DFT results

PET-OMat-S (machine-learned potential) predicts that the (11-20) surface of ScInAl2N4 (space group P3m1) (5.0 Å film) has a surface formation energy of 1.5 J/m2.
DFT-HSE06 predicts that a tellurium-on-phosphorus substitution in CaIrNiP2 (space group I-4m2) (1 in 10) has a substitution energy E_sub of 0.8 eV.